Calculated properties

When ordered CsInBr₂.₅Cl₀.₅ (I4mm) is calculated with r2SCAN+rVV10, the net moment is 0.00 μB per atom.